r²SCAN run on AlPd on amorphous ZrO2 (remark: a learned potential made the glass) finished: metal work function after separation from the dielectric = 4.33 eV, work of separation with slabs frozen at the interface geometry = 1.82 J m-2
r2SCAN+rVV10 with HSE06 band edges run on PtGe2(101)/HfSiO4(100) (remark: this method failed a lab check: a barrier's change between two metals on one substrate) finished: Ec − EF at the interface = 2.65 eV, EF − Ev at the interface = 4.64 eV
r2SCAN+rVV10 with HSE06 band edges run on F-43m CdS(110) on P21 Te2O5(001) finished: barrier height for holes going from CdS to Te2O5 = 1.83 eV, barrier height for electrons going from Te2O5 to CdS = 0.603 eV
r2SCAN+rVV10 run on CuInSe2(110)/PbTe(110) finished: work of separation = 0.486 J m-2, shortest nearest-neighbor distance across the interface = 2.87 Å, dipole-induced potential shift at the interface = 0.887 eV
r2SCAN+rVV10 with HSE06 band edges run on AlAs(110) on top of Bi12GeO20(110) finished: barrier height for holes going from AlAs to Bi12GeO20 = 1.54 eV, barrier height for electrons going from Bi12GeO20 to AlAs = 0.146 eV
r2SCAN+rVV10 with HSE06 band edges run on MnGa(101)/Na2S(111) (remark: this method failed a lab check: a barrier's change between two metals on one substrate) finished: Ec − EF at the interface = 1.29 eV, EF − Ev at the interface = 2.29 eV
r2SCAN+rVV10 run on Mg3NF3(100)/GaAs(100), coincidence cell 2 finished: work of separation = 1.04 J m-2, shortest nearest-neighbor distance across the interface = 1.99 Å, dipole-induced potential shift at the interface = -1.94 eV
r2SCAN+rVV10 run on AlInP2(100) [zincblende (110)]/ZnSe(110) finished: work of separation = 1.66 J m-2, shortest nearest-neighbor distance across the interface = 2.31 Å, dipole-induced potential shift at the interface = 0.135 eV
r2SCAN+rVV10 with HSE06 band edges run on PbSe(100) on top of SrZrN2(10-14) finished: barrier height for holes going from PbSe to SrZrN2 = 0.245 eV, barrier height for electrons going from SrZrN2 to PbSe = -0.592 eV
r2SCAN+rVV10 with HSE06 band edges run on KAgO(101) on top of WSe2(0001) finished: barrier height for holes going from KAgO to WSe2 = 0.333 eV, barrier height for electrons going from WSe2 to KAgO = 1.88 eV
r2SCAN+rVV10 with HSE06 band edges run on P42/mnm MoO2(001) on Pmn21 AgCd2GaS4(100) (remark: this method failed a lab check: a barrier's change between two metals on one substrate) finished: Ec − EF at the interface = 0.248 eV, EF − Ev at the interface = 1.98 eV
r2SCAN+rVV10 run on Ta(100)/Au(100) finished: work of separation = 4.25 J m-2, shortest nearest-neighbor distance across the interface = 2.77 Å, CPD = -1.14 eV
r2SCAN+rVV10 run on InTe(100)/Pd3S(001), coincidence cell 2 finished: shortest nearest-neighbor distance across the interface = 2.60 Å, CPD = 0.221 eV
r2SCAN+rVV10 with HSE06 band edges run on Ge(100) on top of BiCuS2(001) finished: barrier height for holes going from Ge to BiCuS2 = 1.16 eV, barrier height for electrons going from BiCuS2 to Ge = 0.629 eV
r2SCAN+rVV10 run on TaS3(10-2)/ScF3(110) (remark: this method failed a lab check: work of separation) finished: work of separation = 0.252 J m-2
r2SCAN+rVV10 run on Ni3P(110)/Y6WO12(10-11) (remark: this method failed a lab check: work of separation) finished: work of separation = 1.29 J m-2
r2SCAN+rVV10 run on R3m NiS(10-11) on R-3m Bi(01-12) finished: work of separation = 0.486 J m-2, shortest nearest-neighbor distance across the interface = 2.70 Å, CPD = 1.44 eV
r²SCAN run on Zr2Se (space group No. 194) finished: theoretical density = 6.60 g cm⁻³, E_hull (compound itself excluded from the hull) = 41 meV/atom, cohesive energy = 5.65 eV per atom, electronic DOS g(EF) = 0.47 per eV per atom
r2SCAN+rVV10 run on Nb(100)/SrWO4(001) (remark: this method failed a lab check: work of separation) finished: work of separation = 1.60 J m-2
r2SCAN+rVV10 run on CaZrO3(010)/GaAs(100), coincidence cell 2 finished: work of separation = 1.32 J m-2, shortest nearest-neighbor distance across the interface = 1.88 Å, dipole-induced potential shift at the interface = -1.04 eV
HSE06+SOC run on AlxGa1−xAs (x = 0.9375)/InxGa1−xAs (x = 0.1875) heterojunction (substrate: GaAs(110)) finished: barrier height for electrons going from Al0.9375Ga0.0625As to In0.1875Ga0.8125As = -0.275 eV, barrier height for holes going from Al0.9375Ga0.0625As to In0.1875Ga0.8125As = -0.633 eV, calculated Eg(Al0.9375Ga0.0625As) = 1.96 eV, calculated Eg(In0.1875Ga0.8125As) = 1.06 eV
r2SCAN+rVV10 with HSE06 band edges run on AgSbF6(110) on top of CdTe(110) finished: barrier height for holes going from AgSbF6 to CdTe = -2.13 eV, barrier height for electrons going from CdTe to AgSbF6 = -0.0834 eV
r2SCAN+rVV10 run on P4/mmm MnPt(101) on P42/mnm GeO2(100) finished: shortest nearest-neighbor distance across the interface = 1.87 Å, dipole-induced potential shift at the interface = -2.01 eV
r2SCAN+rVV10 run on Fm-3m Al(100) on Fm-3m MgSe(100) finished: shortest nearest-neighbor distance across the interface = 2.73 Å, dipole-induced potential shift at the interface = 0.389 eV